DFT results

LDA on r²SCAN+rVV10 geometries gives N_O at the 180° (100) domain wall in tetragonal PbTiO3 (a and b fixed to the SrTiO3 lattice, q = -1, defect site (0.5, 0.5, 0) in the paraelectric reference cell, 65 Å² of wall per defect) (remark: not checked against measurements; uncorrected for its images' field, which can attract the wall) a domain-wall binding energy of the defect (positive = bound) of 0.162 eV and an abs(E_domain 1 − E_domain 2) of the defect of 0.002 eV.
PBEsol on r²SCAN+rVV10 geometries predicts that V_O at the 180° domain wall parallel to (100) in the polar orthorhombic Pca2₁ phase of HfO2 (with the tetragonal pattern reversed and the polar layers in register, charge 0, defect at (0.25, 0.25, 0.25) of the non-polar parent's cell, 4-fold O site, one defect per 51 Å² of wall) (remark: not checked against measurements) has a domain-wall binding energy of the defect (positive = bound) of 0.104 eV and an abs(E_domain 1 − E_domain 2) of the defect of 0.000 eV.